According to HSE06 on r²SCAN geometries, an O atom (bonded to 1 In and 2 Zn; 2.62 Å from the defect) at interstitial H (charge -1; as a hydroxyl; nearest metals Ga at 2.5 Å, Zn at 2.5 Å, Ga at 2.9 Å, Zn at 2.9 Å and Zn at 3.2 Å) in amorphous InGaZnO4 of low density (4.75 g/cm³) (remark: such values missed their lab check; a learned potential made the glass; metals trap two of the electrons, and in HSE06 such forms are almost never as stable as charge +1; includes a lasting rearrangement of the glass) has a nuclear quadrupole coupling constant C_Q of ¹⁷O of -4.43 MHz.